MACE-MPA-0 (machine-learned potential) gives TiSn2SiO8 (P3m1) (remark: doubtful: the cell and its end members may not have kept one structure) a ΔE<sub>mix</sub> vs. P3m1 TiSi<sub>3</sub>O<sub>8</sub> and P3m1 TiSn<sub>3</sub>O<sub>8</sub> of 8.755 meV per atom.